We ran PBEsol ΔSCF on r2SCAN+rVV10 geometries on a surface Ga atom (bonded to H and 3 As; 0.1 Å below the adsorbate-free surface's top heavy atom) beside the adsorbed product of the step H2 → H* + H* (H2 dissociates at a bond to H) on clean (110)-oriented GaAs surface (surface concentration Γ = 0.74 nm⁻²) (remark: its lab check passed, but had no case like this; its calibration, in a metal, may not carry over; the product may have lower forms) and found that its binding energy Eb of the gallium 2p3/2 level with respect to the vacuum level of the surface without adsorbates (calibrated to one measured line) is 1121.47 eV. We ran r2SCAN ΔSCF on r2SCAN+rVV10 geometries on a surface Ga atom (bonded to 4 O, and to O of the adsorbate; 2.3 Å below the adsorbate-free surface's top heavy atom) beside the adsorbed product of the step O-GaEt2* + H2O → O-GaEt(OH)* + C2H6 (earlier: GaEt3 binds at O-H and loses Et as C2H6) on OH-terminated amorphous InGaZnO4 (6.9 OH nm⁻²) (surface concentration Γ = 0.86 nm⁻²) (remark: its lab check passed, but had no case like this; one small patch, and a learned potential made the glass; the surface is metastable, as it has a lower form; its calibration, in a metal, may not carry over; the product may have lower forms) and found that its binding energy Eb of the gallium 2p3/2 level with respect to the vacuum level of the surface without adsorbates (calibrated to one measured line) is 1121.94 eV. When a Ga atom (in CH3Ga; bonded to C, and to 3 O of the surface) of the adsorbed product of the step O-H* + O-GaMe2* → (O)2GaMe* + CH4 (earlier: GaMe3 binds at O-H and loses Me as CH4) on hydroxylated wurtzite ZnO(0001), with 5.6 bridging OH per nm² (coverage 0.92 per nm²) is calculated with HSE06 ΔSCF on r2SCAN+rVV10 geometries (remark: its lab check passed, but had no case like this; the slab has an unscreened polarization field; the slab's own field lowers the top's lines by roughly 0.2 eV against the substrate's; its calibration, in a metal, may not carry over; the product may have lower forms), the binding energy Eb of the gallium 2p3/2 level with respect to the vacuum level of the surface without adsorbates (calibrated to one measured line) is 1119.92 eV. We ran PBEsol ΔSCF on r2SCAN+rVV10 geometries on a surface Ga atom (bonded to 3 N, and to S of the adsorbate; 0.1 Å below the adsorbate-free surface's top heavy atom) beside intact adsorbed EtSH on bare GaN(10-10) (coverage 1.01 per nm²) (remark: its lab check passed, but had no case like this; its calibration, in a metal, may not carry over; at best metastable, as a reacted form is lower) and found that its binding energy Eb of the gallium 2p3/2 level with respect to the vacuum level of the surface without adsorbates (calibrated to one measured line) is 1121.84 eV. We ran PBEsol ΔSCF on r2SCAN+rVV10 geometries on a surface Ga atom (bonded to 3 O, and to F of the adsorbate; 0.1 Å below the adsorbate-free surface's top heavy atom; one of 2 alike) beside reacted WF6 (split into F5W (on Ga and O) and F (on Ga)) on clean β-Ga2O3(010) slab (surface concentration Γ = 0.73 nm⁻²) (remark: its lab check passed, but had no case like this; the surface is metastable, as it has a lower form; its calibration, in a metal, may not carry over; other products may be lower) and found that its binding energy Eb of the gallium 2p3/2 level with respect to the vacuum level of the surface without adsorbates (calibrated to one measured line) is 1123.02 eV. We ran HSE06 ΔSCF on r2SCAN+rVV10 geometries on a Ga atom (bonded to 3 C, and to O of the surface) of intact adsorbed GaEt3 on non-crystalline Al2O3 carrying 7.2 fluorine atoms per nm² of surface (surface concentration Γ = 0.90 nm⁻²) (remark: its lab check passed, but had no case like this; one small patch, and a learned potential made the glass; the surface is metastable, as it has a lower form; its calibration, in a metal, may not carry over; a bond of the surface opens) and found that its binding energy Eb of the gallium 2p3/2 level with respect to the vacuum level of the surface without adsorbates (calibrated to one measured line) is 1123.94 eV. We ran r2SCAN ΔSCF on r2SCAN+rVV10 geometries on a surface Ga atom (bonded to 3 As, and to N of the adsorbate; 0.6 Å below the adsorbate-free surface's top heavy atom) beside intact adsorbed NH3 on clean (110)-oriented In0.5Ga0.5As surface (surface concentration Γ = 0.69 nm⁻²) (remark: its lab check passed, but had no case like this; the alloy is an ordered stand-in; its calibration, in a metal, may not carry over) and found that its binding energy Eb of the gallium 2p3/2 level with respect to the vacuum level of the surface without adsorbates (calibrated to one measured line) is 1121.83 eV. We ran PBEsol ΔSCF on r2SCAN+rVV10 geometries on a Ga atom (bonded to 3 C, and to O of the surface) of intact adsorbed GaMe3 on bare monoclinic-phase HfO2 (001) substrate (surface concentration Γ = 0.95 nm⁻²) (remark: its lab check passed, but had no case like this; the surface is metastable, as it has a lower form; its calibration, in a metal, may not carry over) and found that its binding energy Eb of the gallium 2p3/2 level with respect to the vacuum level of the surface without adsorbates (calibrated to one measured line) is 1121.99 eV.